First-principles data

* first-TS structure for aqueous H2O2 etching of the Ga-O bond in GaCl2(H2O)-OGa(OH)2(H2O), modelling Ga2O3, with the O-O bond of H2O2 intact, 3 further explicit waters, etchant at 1 mol/L, a path on which the metal first binds the new group; at this point: Ga-O forms and H transfer: B3LYP-D4/C-PCM gallium–oxygen separation along the bond to the leaving group 1.919 Å, imaginary frequency magnitude 410 cm-1, Ga-O distance (forming bond) 2.195 Å, angle between the forming bond and the leaving-group bond 84 degrees